Simulation summary

1. Hf0.5Zr0.5O2 with the monoclinic P21/c structure and dual cation substitution by La (6.25%) and W (3.12%), stress-free, Zr15Hf14La2WO64 SQS supercell, one configuration: r²SCAN (remark: not checked against measurements) total energy difference with respect to the polar Pca2_1 polymorph -33.8 meV per formula unit
2. non-polar orthorhombic (Pbcn) Hf0.5Zr0.5O2 with Sc on 6.25% of the cation sites and H on 3.12% of the anion sites, stress-free, one quasi-random Hf15Zr15Sc2O62H2 cell: HSE06 on r2SCAN+rVV10 geometries (remark: not checked against measurements) total energy difference with respect to the polar Pca2_1 polymorph 36.5 meV per formula unit